Formula; Functional; Remark; 0 K thermochemical limit for the reaction [eV]
gas-phase ion-pair formation e⁻ + SnHEt2 → SnHEt⁻ + C2H5⁺ + e⁻; PBE0-D3(BJ)//ωB97X-D3(BJ); not checked against measurements; 8.68
gas-phase dissociative ionization e⁻ + ZnMe(iPr) → Zn(iPr) + CH3⁺ + 2 e⁻; PBE0-D3(BJ)//ωB97X-D3(BJ); not checked against measurements; 12.88
gas-phase dissociative ionization e⁻ + SiH3(SMe) → SiH2(SMe) + H⁺ + 2 e⁻; B2GP-PLYP-D3(BJ)//ωB97X-D3(BJ); not checked against measurements; 17.28
gas-phase DI channel e⁻ + HfCl3(NCO) → 2e⁻ + HfCl2(NCO)⁺ + Cl; r²SCAN-D4//ωB97X-D3(BJ); not checked against measurements; 12.84
the gas-phase dissociative ionization e⁻ + GeOBr2 → GeBr2⁺ + O + 2 e⁻; ωB97M-V//ωB97X-D3(BJ); not checked against measurements; 12.88
gas-phase DEA reaction TaClBr2 + e⁻ → TaBr2⁻ + Cl; CCSD(T)//ωB97X-D3(BJ); "not checked against measurements; a ground state's spin is unsure"; 2.89
In(CF3)⁻ + CF3 channel of dissociative attachment to In(CF3)2 in the gas phase; r²SCAN-D4//ωB97X-D3(BJ); not checked against measurements; 0.00
gas-phase DEA reaction TeO2(OH) + e⁻ → TeO(OH)⁻ + O; B2GP-PLYP-D3(BJ)//ωB97X-D3(BJ); not checked against measurements; 0.76
gas-phase ion-pair formation e⁻ + GaH2(SMe) → GaH(SMe)⁺ + H⁻ + e⁻; ωB97M-V//ωB97X-D3(BJ); not checked against measurements; 9.43
gas-phase DEA reaction BClI2 + e⁻ → BClI⁻ + I; r²SCAN-D4//ωB97X-D3(BJ); not checked against measurements; 1.79
gas-phase dissociative electron attachment e⁻ + TeMe(SMe) → TeMe + SMe⁻; B2GP-PLYP-D3(BJ)//ωB97X-D3(BJ); not checked against measurements; 0.39
dissociative electron attachment to gas-phase ZrF(OH) forming OH⁻ and ZrF; B2GP-PLYP-D3(BJ)//ωB97X-D3(BJ); "not checked against measurements; a ground state's spin is unsure; spin-contaminated"; 3.80